Simulation summary

amorphous gallium zinc oxide with an atomic Ga:Zn ratio of 1:1, O atom (bonded to 1 Ga and 3 Zn; 2.82 Å from the defect) at an O vacancy (charge 0; the missing O was bonded to 2 Ga and 1 Zn; nearest metals Zn at 1.5 Å, Ga at 1.6 Å, Ga at 2.5 Å, Zn at 3.0 Å and Ga at 3.3 Å) | DFT-r2SCAN (remark: not checked against measurements; a learned potential made the glass; with the core hole its sign may differ) | O 1s XPS binding energy shift (initial-state approximation) referenced to the mean of all O sites in the defect-free film: 0.43 eV | initial-state chemical shift of the O 1s XPS binding energy from the same atom's defect-free value: 0.01 eV
amorphous indium zinc oxide with an atomic In:Zn ratio of 1:1, O atom (bonded to 2 In and 1 Zn; 3.37 Å from the defect) at an O vacancy with one H 4.6 Å away (charge -1; as H on metal; the missing O was bonded to 3 In and 1 Zn; the metals nearest to the vacant site are In at 1.7 Å, In at 2.3 Å, In at 2.5 Å, In at 2.5 Å and Zn at 3.5 Å) | DFT-r2SCAN (remark: not checked against measurements; a learned potential made the glass; it may ionize in a larger cell; metals trap two of the electrons, and in HSE06 such forms are almost never as stable as charge +1; without the cell's charged background, about 0.2 eV higher per unit of positive charge; with the core hole its sign may differ) | O 1s XPS binding energy shift (initial-state approximation) referenced to the mean of all O sites in the defect-free film: 0.12 eV | initial-state chemical shift of the O 1s XPS binding energy from the same atom's defect-free value: -0.18 eV